Crystal; Space group; System; Functional; Remark; Result
(001) triclinic S27 Sb17 surface; P1; top layer 2.5 S (out of 3 S), then 3 Sb; r2SCAN+rVV10; -; work function φ 5.12 eV
hexagonal Rh1 Te2 Zr6; P-62m; Al at infinite dilution; r2SCAN; it replaces Te; "solution energy at the solubility limit -0.25 eV; ΔV -3.8 Å³ per solute atom"
(011) orthorhombic Al1 Nd2 Ni2 surface; Immm; top layer Nd, then Ni; r2SCAN; -; mean tensile surface stress (τ11 + τ22)/2 1.6 N/m
YNiSb0.486Bi0.514; F-43m; random alloy; HSE06; -; "theoretical fundamental gap including spin–orbit effects 0.30 eV; theoretical bowing parameter b of the energy gap 0.01 eV"
Ga₀.₁₀₈In₀.₈₉₂P; F-43m; random solid solution; HSE06; -; "theoretical fundamental gap including spin–orbit effects 1.49 eV; theoretical bowing parameter b of the energy gap 0.62 eV"
α-aluminium oxide; -; nearest-neighbor C_Al–Zr_Al pair; r2SCAN; "C_Al–Zr_Al(-2) has rearranged away from the named sites; the host may rearrange around C_Al–Zr_Al(-2); the host may rearrange around C_Al(-3)"; E_bind ((C_Al–Zr_Al) (q = -2) from C_Al (q = -3) + Zr_Al (q = +1), positive means attraction) 2.63 eV
rhombohedral MgSnF₆ (magnesium hexafluorostannate); R-3; (01-12) face, top layer a half layer of F, then 2 F and MgSn; r2SCAN; -; change in distance of the outermost F atoms from the slab midplane on relaxation 0.06 Å
MgBr2; P-3m1; (0001) surface, ending in Br over Mg; r2SCAN+rVV10; -; "cleavage energy Ecl 12.5 meV/Å^2; mean tensile surface stress (τ11 + τ22)/2 0.0 N/m"